DFT results

SevenNet-l3i5 (machine-learned potential) run on ordered CsI0.5Br0.5 in Fm-3m finished: average volume per atom = 47 Å^3/atom